According to r2SCAN meta-GGA, a Ga atom (with a share of the trapped electrons; neighbours O at 1.85, 1.95, 1.95 and 2.12 Å; nearest metal In at 2.74 Å; 1.94 Å from the defect) at an O vacancy with one H 2.4 Å away (charge -1; as H on metal; the missing O was bonded to 2 In, 1 Ga and 1 Zn; the metals nearest to the vacant site are In at 1.7 Å, Ga at 1.9 Å, Zn at 2.3 Å, In at 2.6 Å and Zn at 3.4 Å) in non-crystalline In–Ga–Zn oxide with [In]:[Ga]:[Zn] = 1:3:6 (remark: not checked against measurements; a learned potential made the glass; it may ionize in a larger cell; metals trap two of the electrons, and in HSE06 such forms are almost never as stable as charge +1; without the cell's charged background, about 0.2 eV higher per unit of positive charge; with the core hole its sign may differ) has a Ga 1s XPS binding energy shift (initial-state approximation) referenced to the mean of all Ga sites in the defect-free film of -0.31 eV and a change in the atom's initial-state Ga 1s binding energy on introducing the defect of 0.10 eV.
At the r2SCAN meta-GGA level, a Ga atom (bonded to 6 O; 3.74 Å from the defect) at an O vacancy with one H 3.2 Å away (charge -1; as H on metal; the missing O was bonded to 3 In and 1 Ga; the metals nearest to the vacant site are Ga at 1.7 Å, In at 1.8 Å, In at 2.5 Å, Ga at 3.6 Å and Ga at 3.7 Å) in amorphous In-Ga oxide (In:Ga = 1:1) (remark: not checked against measurements; a learned potential made the glass; metals trap two of the electrons, and in HSE06 such forms are almost never as stable as charge +1; without the cell's charged background, about 0.2 eV higher per unit of positive charge; with the core hole its sign may differ) shows a Ga 1s XPS binding energy shift (initial-state approximation) referenced to the mean of all Ga sites in the defect-free film of 0.31 eV and a change in the atom's initial-state Ga 1s binding energy on introducing the defect of 0.03 eV.